Compound & Case & Theory & Remark & Result \\
\hline
a free-standing (-111) film of 5 cation layers cut from monoclinic (P21/c) ZrO2 & with 3 H2O taken up on each face per 44 Å² cell & r2SCAN+rVV10 & not checked against measurements & CN_eff (cation layer 1 from the surface, two-face average) 6.7; CN_eff (cation layer 2 from the surface, two-face average) 6.7; CN_eff (cation layer 3 from the surface, two-face average) 6.7 \\
Pmn21-HfO2 (polar orthorhombic) as a freestanding (010) slab 6 cation layers thick & indices in the a, b, c = 3.4, 5.1, 3.8 Å setting, adsorbate-free & r2SCAN+rVV10 & not checked against measurements & CN_eff (cation layer 1 from the surface, two-face average) 5.1; CN_eff (cation layer 2 from the surface, two-face average) 6.2; CN_eff (cation layer 3 from the surface, two-face average) 6.6 \\
free-standing (101) slab of polar orthorhombic (Pca21) Hf0.5Zr0.5O2 with 4 cation layers & spontaneous polarization along c, Hf and Zr on alternating atomic planes, 1 F⁻ per 37 Å² added at the positive surface with an equal number of O exchanged for F at the negative one & r2SCAN+rVV10 & not checked against measurements & eff. coordination no., cation layer 1 from the positive-polarization side 5.1; eff. coordination no., cation layer 2 from the positive-polarization side 6.8; eff. coordination no., cation layer 3 from the positive-polarization side 6.7; eff. coordination no., cation layer 4 from the positive-polarization side 4.7 \\